DFT results

Task: estimate the r²SCAN+U result for orthorhombic Sr(VO)2(PO4)2 [Fdd2].
Answer: stiffness coefficient c11 143 GPa, stiffness coefficient c12 62.1 GPa, stiffness coefficient c13 102 GPa, stiffness coefficient c22 237 GPa, stiffness coefficient c23 75.2 GPa and stiffness coefficient c33 233 GPa

Task: estimate the r2SCAN result for orthorhombic Lu3BC3 [Cmcm].
Answer: stiffness coefficient c11 284 GPa, stiffness coefficient c12 54.5 GPa, stiffness coefficient c13 48.7 GPa, stiffness coefficient c22 271 GPa, stiffness coefficient c23 92.7 GPa and stiffness coefficient c33 235 GPa

Q: What does r2SCAN give for Pt4AlSi [P4/mmm]?
A: The stiffness coefficient c11 is 312 GPa, the stiffness coefficient c12 is 193 GPa, the stiffness coefficient c13 is 135 GPa, the stiffness coefficient c33 is 356 GPa, the stiffness coefficient c44 is 57.2 GPa and the stiffness coefficient c66 is 117 GPa.

Task: estimate the r2SCAN result for orthorhombic bismuth indate [Pnma].
Answer: stiffness coefficient c44 71.5 GPa, stiffness coefficient c55 49.6 GPa and stiffness coefficient c66 71.0 GPa

Q: What does r2SCAN give for Au4Ga [Cmmm]?
A: The stiffness coefficient c44 is 18.7 GPa, the stiffness coefficient c55 is 34.3 GPa and the stiffness coefficient c66 is 17.5 GPa.

Q: What does r²SCAN+rVV10 give for monoclinic C5H5N6NaO [P21/c]?
A: The stiffness coefficient c11 is 63.1 GPa, the stiffness coefficient c12 is 13.5 GPa, the stiffness coefficient c13 is 7.4 GPa, the stiffness coefficient c22 is 65.8 GPa, the stiffness coefficient c23 is 6.3 GPa and the stiffness coefficient c33 is 24.1 GPa.

Task: estimate the r2SCAN result for monoclinic Sc4NiPt5 [C2/m].
Answer: stiffness coefficient c11 173 GPa, stiffness coefficient c12 128 GPa, stiffness coefficient c13 99.0 GPa, stiffness coefficient c22 235 GPa, stiffness coefficient c23 136 GPa and stiffness coefficient c33 241 GPa

Task: estimate the r²SCAN+rVV10 result for rhombohedral TaMo2Te4Se2 [R3m].
Answer: stiffness coefficient c11 139 GPa, stiffness coefficient c12 35.2 GPa, stiffness coefficient c13 13.7 GPa, stiffness coefficient c33 41.7 GPa, stiffness coefficient c44 15.0 GPa and stiffness coefficient c14 1.2 GPa